Simulation summary

1. monoclinic O2Sc5 (C2/c, #15): r²SCAN resistivity times mean free path along worst axis 145 ×10⁻¹⁶ Ω m²
2. tetragonal AgBa4Ca (P4/mmm, #123): r²SCAN resistivity times mean free path along worst axis 205 ×10⁻¹⁶ Ω m²
3. La6SiP4 (Cmcm): r2SCAN+rVV10 resistivity times mean free path along worst axis 980 ×10⁻¹⁶ Ω m²
4. monoclinic Ba2Ca2Sr7 (C2/m, #12): r²SCAN resistivity times mean free path along worst axis 272 ×10⁻¹⁶ Ω m²
5. tetragonal Ca4SrZn (P4/mmm, #123): r²SCAN resistivity times mean free path along worst axis 101 ×10⁻¹⁶ Ω m²
6. orthorhombic Cu3La3Pd (Imm2, #44): r²SCAN resistivity times mean free path along worst axis 43.5 ×10⁻¹⁶ Ω m²
7. orthorhombic Ca8In2Zn (Immm, #71): r²SCAN resistivity times mean free path along worst axis 71.9 ×10⁻¹⁶ Ω m²
8. CaFeSi (Cmme): r2SCAN+rVV10 resistivity times mean free path along worst axis 985 ×10⁻¹⁶ Ω m²
9. monoclinic BaCa8Sr3 (Cm, #8): r²SCAN resistivity times mean free path along worst axis 176 ×10⁻¹⁶ Ω m², spin polarisation of current 6 %
10. monoclinic Te2Y5 (C2/c, #15): r2SCAN+rVV10 resistivity times mean free path along worst axis 65.6 ×10⁻¹⁶ Ω m²
11. La3AgC (C2/m): r²SCAN resistivity times mean free path along worst axis 50.1 ×10⁻¹⁶ Ω m²
12. rhombohedral ILa2Zn2 (R-3m, #166): r2SCAN+rVV10 resistivity times mean free path along worst axis 182 ×10⁻¹⁶ Ω m²